Simulation summary

When CH3CH(CH3)NCCH3* → CH3CH(CH3)NCCH2* + H* on Ni/Si-terminated NiSi(111) is calculated with rev-vdW-DF2 (remark: this method missed its lab check), the barrier height from the adsorbed reactant to the transition state is 1.17 eV.
We ran ωB97M-V//ωB97X-D3(BJ) on gaseous CoMe2 (name: dimethylcobalt) (remark: not checked against measurements; spin-contaminated; not a one-electron transition, so may not be a spectrum's first strong band) and found that its vertical IE is 8.80 eV.
We ran r²SCAN + Landauer transport on N solute at the bcc Mo Σ13 (510)[001] STGB (interstitial site, solute coverage 3.95 atoms/nm²) (remark: this method missed its lab check on pure metals' clean boundaries; may not be converged) and found that its solute contribution to the specific grain boundary resistance is 0.295 fΩ m², its areal resistance is 0.883 fΩ m², its average reflection probability R is 52.2 % and its Landauer conductance per unit area is 0.5908 ×10¹⁵ S/m².
We ran r²SCAN with HSE06 band edges on Bi incorporated on the Si sublattice in α-trisilicon tetranitride (6c site, 4-fold coordinated by nitrogen, average site–N distance 1.74 Å) (remark: spin-orbit coupling matters here, and is left out; an unsure finite-size correction; the host's gap may be too narrow; this method missed its lab check) and found that its transition level ε(-1/-3) measured from the VBM is 5.53 eV and its transition level ε(-1/-3) measured down from the CBM is 0.60 eV.
We ran PW6B95-D3(BJ)//ωB97X-D3(BJ) on the reactant complex of the gas-phase protolysis TaF5 + HN(CH3)2 → Ta(N(CH3)2)F4 + HF (singlet) (remark: not checked against measurements) and found that its ΔH_298 with respect to the isolated reactants is -143.3 kJ mol⁻¹.
When the aqueous conversion of [SnF2(H2O)] (distorted trigonal pyramidal, singlet) to [SnF2(H2O)2] (seesaw, singlet) (water in the balanced reaction taken as liquid) is calculated with LC-ωPBE-D3(BJ)/SMD//B3LYP-D4 with no outer waters (remark: not checked against measurements), the standard free energy change ΔG° at 25 °C is 6.4 kJ mol⁻¹.
When the reaction CH3C(CH)CC(CH)CH3* + O* → CH3C(C)CC(CH)CH3* + OH* on Ru(10-11) is calculated with RPBE//rev-vdW-DF2 (remark: close to its periodic image, so may depend on the cell's size), the ETS − EIS, with the reactants adsorbed separately as the initial state is 1.40 eV.
When a surface W atom (bonded to H and 10 W; level with the adsorbate-free surface's top heavy atom; one of 3 alike) beside reacted Zr(NMe2)4 (split into C8H23N4Zr (on W) and H (on W)) on bare W(110) slab (surface coverage 0.88 nm⁻²) is calculated with r²SCAN+rVV10 (remark: other products may be lower), the internuclear distance of the tungsten-hydrogen bond is 2.07 Å, the shortest W–W bond length is 2.67 Å and the W-W bond length (max) is 3.20 Å.
We ran PW6B95-D3(BJ)//ωB97X-D3(BJ) on the pre-reaction adduct of Mo(CO)5 and Si(OH)(OSiH3)3 on the gas-phase pathway to MoH(OSi(OSiH3)3)(CO)5 (singlet; second reactant: a molecular model of a lone silanol; surface modeled: silica) (remark: not checked against measurements) and found that its ΔH_298 with respect to the isolated reactants is -96.7 kJ mol⁻¹.
When the gas-phase reaction LaCp3(OH2) → LaCp3 + H2O is calculated with a collision-limit estimate on ωB97M(2)//PBE0-D3(BJ) (remark: not checked against measurements), the upper limit of log10 k∞ (k∞ in s⁻¹) at 200 °C is 9.9, the upper limit of log10 k∞ (k∞ in s⁻¹) at 300 °C is 10.9 and the upper limit of log10 k∞ (k∞ in s⁻¹) at 400 °C is 11.6.
We ran DFT-PBEsol on the band of the antisymmetric N-H stretch of weakly hydrogen-bonded NH2 bonded to Ga (6 modes per cell) on (10-10) surface of GaN with one NH2 group bonded to each outermost gallium and one hydrogen atom to each outermost nitrogen (cell covering 1.0 square nanometres) (remark: not checked against measurements; rough, from few k-points) and found that its per-cell infrared absorption intensity summed over x and y in the surface plane is 160 km/mol.
When a Zn atom (neighbours O at 1.93, 2.01 and 2.02 Å; H at 1.65 Å; nearest metal Zn at 2.98 Å; 1.65 Å from the defect) at an O vacancy holding one H (charge +1; as H on metal; the missing O was bonded to 1 In and 2 Zn; nearest metals Zn at 1.8 Å, In at 2.2 Å, Zn at 2.3 Å, In at 2.8 Å and Ga at 3.1 Å) in a-InGaZnO4 model prepared by cooling at 270 K/ps is calculated with HSE06 ΔSCF on r²SCAN geometries (remark: not checked against measurements; a learned potential made the glass; includes a lasting rearrangement of the glass; without the cell's charged background, about 0.2 eV higher per unit of positive charge), the Zn 2p core-level binding energy shift relative to the Zn average in the defect-free film is 0.27 eV.
We ran r²SCAN on r²SCAN+rVV10 geometries on a surface Si atom (bonded to 2 O and C, and to O of the adsorbate; 1.5 Å below the adsorbate-free surface's top heavy atom) beside adsorbed atomic O on amorphous SiO2 bearing 4.1 silicon-bound CH3 groups per square nanometer (surface coverage 0.69 nm⁻²) (remark: one small patch, and a learned potential made the glass; at best metastable, as a reacted form is lower; a bond of the surface opens) and found that its ground-state Bader charge of Si is 3.10 e and its Bader charge of Si with the core hole (hole charge included) is 2.96 e.
We ran r²SCAN-D4//ωB97X-D3(BJ) on gaseous GaI3 (name: gallium triiodide) (remark: this method's mean absolute error is over its lab check's limit) and found that its vertical IE is 9.01 eV.
When the initial uptake of bis(diethylamino)silane after the inhibitor aniline (100 Pa; a full layer wherever it stays) on pristine Mo(110) compared to a-SiO2 with a surface OH density of 4.1 per nm² (10 Pa precursor partial pressure) is calculated with transition-state theory on rev-vdW-DF2//r²SCAN+rVV10 (no better than guessing on published processes) (remark: this method missed its lab check on sticking probabilities; first steps on ideal surfaces, not a film's selectivity; one patch of a glass that a learned potential made; the reference surface relaxed to a lower form; the slab has a lower form; this approach missed its lab check on selectivity; uptake on Mo(110) may be too high), the log10 of the Mo(110)/SiO2 uptake rate ratio at 150 °C is -18.8, the log10 of the Mo(110)/SiO2 uptake rate ratio at 250 °C is -15.2 and the log10 of the Mo(110)/SiO2 uptake rate ratio at 350 °C is -12.6.
When the gas-phase dissociation P(iPr)Cl2 → PCl2 + iPr is calculated with ωB97M-V//ωB97X-D3(BJ) (remark: not checked against measurements), the bond strength (BDE, 0 K) is 2.83 eV.
When the gas-phase dissociative ionization e⁻ + AsO2Cl → AsO2 + Cl⁺ + 2 e⁻ is calculated with CCSD(T)//ωB97X-D3(BJ) (remark: not checked against measurements), the Eth (thermochemical, 0 K) is 15.55 eV.
We ran DFT-HSE06 on C substitutional at the Se site of freestanding single-layer 1T-PtSe2 (remark: depends on the cell's size; a hybrid suits the metal reservoir poorly; not checked against measurements) and found that its formation energy when neutral (from graphite and solid Se) is 4.11 eV.
We ran HSE06 + Boltzmann transport with a constant mean free path on YCu (space group Pm-3m) (r2SCAN structure) (remark: not checked against measurements) and found that its relative resistivity change in a transverse magnetic field (orbital effect, averaged over three axes, B times mean free path of 100 T nm) is 0.36 %, its relative resistivity change in a transverse magnetic field (orbital effect, averaged over three axes, B times mean free path of 1000 T nm) is 16 %, its longitudinal Lorentz-force magnetoresistance Δρ/ρ0 (three-axis mean, B × mean free path = 100 T nm) is 0.072 % and its longitudinal Lorentz-force magnetoresistance Δρ/ρ0 (three-axis mean, B × mean free path = 1000 T nm) is 1.8 %.
When isolated W atom on free-standing monolayer octahedral (1T) PtSe2 with one Pt site vacant is calculated with r²SCAN+rVV10 (remark: this method missed its lab check; may not be converged; the atom pulls one of the sheet's from its place; a much deeper state that heals the lattice may be missing), the binding strength at the deepest site, measured from the isolated atom (positive if bound) is 10.55 eV and the energy relative to bulk W at its deepest site is -2.19 eV.
We ran HSE06-D3//r²SCAN+rVV10 on NEt3 adsorbed on Si(100)-(2×1), with one H on each dimer atom (non-dissociative adsorption, θ = 0.85 nm⁻²) (remark: not checked against measurements) and found that its E_slab+ads − E_slab − E_ads,free is -0.48 eV.
When polar orthorhombic (Pca21) HfO2 with In on 3.12% of the cation sites and Nb on 3.12% of the cation sites (cell and ions relaxed to zero stress, single Hf30InNbO64 SQS cell, single-domain state, 1 along the long axis, 3 along P measured from the fluorite phase) is calculated with DFT-PBEsol (remark: not checked against measurements), the 33 component of the piezoelectric strain tensor d is -1.9 pm/V, the 31 component of the piezoelectric strain tensor d is -3.2 pm/V, the 32 component of the piezoelectric strain tensor d is -1.8 pm/V, the 15 component of the piezoelectric strain tensor d is -2.8 pm/V, the 24 component of the piezoelectric strain tensor d is 7.7 pm/V and the effective d33,f of a film clamped by its substrate, along c is -3.50 pm/V.
When the gas-phase dissociative ionization e⁻ + CF3OCHF2 → CF3OCF2 + H⁺ + 2 e⁻ (parent molecule: difluoromethyl trifluoromethyl ether) is calculated with B2GP-PLYP-D3(BJ)//ωB97X-D3(BJ) (remark: this method's mean absolute error is over its lab check's limit), the Eth (thermochemical, 0 K) is 17.93 eV.
We ran optB88-vdW//rev-vdW-DF2 on the reaction AlClI* → AlCl* + I* on Al/Ir-terminated IrAl(110) (remark: this method puts whole depositions too far uphill) and found that its reaction energy for separately adsorbed reactants and products is -0.43 eV.